Computed values

Crystal & Symmetry & System & experiment & Method & Remark & IP [eV] \\
\hline
monoclinic Sn$_{5}$CdO$_{6}$ & #6 & 2D form, 1L & - & PBE+D3(BJ) & doubtful & 4.8 \\
rhombohedral ZnCdO$_{2}$ & #160 & (11$\bar{2}$0) slab, 10.1 Å thick layer & - & PBEsol & - & 5.7 \\
monoclinic Ga$_{2}$InSe$_{3}$ & #8 & 2D form, number of layers: 2 & - & rev-vdW-DF2 & doubtful & 5.6 \\
alpha-quartz SiO$_{2}$ & - & (10$\bar{1}$0) slab, 10.0 Å thick layer & SiO2 (amorphous): ionisation energy = 9.4 eV & PW91 & - & 8.0 \\
zinc-blende GaN & - & (110) slab, 6.4 Å thick layer & GaN (P63mc): ionisation energy = 7.5 eV (p-type; sum of electron affinity and band gap) & r2SCAN & - & 6.0 \\
ZnSiCS & - & (11-20) film, about 8 Å thick (on the ordered crystal's own axes), with Te for the outermost S & - & PBEsol & - & 4.5 \\
trigonal Zn$_{2}$BeS$_{2}$Se & #156 & (11$\bar{2}$0) slab, 7.5 Å thick layer & - & PBEsol & - & 5.9 \\
tetragonal GeS$_{2}$ & #137 & 2D form, 1L & - & HSE06@PBE & - & 6.3 \\
rhombohedral SnCdP$_{2}$ & #160 & (11$\bar{2}$0) slab, 4.2 Å thick layer & - & vdW-DF-C09 & - & 5.4 \\
SnBa$_{2}$O$_{4}$ & - & thin film exposing the (001) face, ≈13-Å-thick layer & - & HSE06 & - & 4.8 \\
trigonal GaInSe$_{2}$ & #156 & 2D form, 1L & - & PBE+D3(BJ) & doubtful & 5.8 \\
A-type Y2O3 & P-3m1 & (11-20) surface, 3.7 Å film & - & HSE06@PBE & - & 5.8 \\
In$_{4}$Te$_{2}$SeS & - & 2D form & - & PBE+D3(BJ) & - & 5.7 \\
trigonal GaInSb$_{2}$ & #156 & (11$\bar{2}$0) slab, 4.5 Å thick layer & - & PBE+D3(BJ) & - & 4.9 \\
corundum-type In$_{2}$O$_{3}$ & - & (0001) slab, 9.8 Å thick layer & In2O3 (Ia-3): ionisation energy = 8.15 eV & PBEsol & - & 6.5 \\
rhombohedral InScN$_{2}$ & #166 & (11$\bar{2}$0) slab, 9.9 Å thick layer & - & PBE & - & 4.2 \\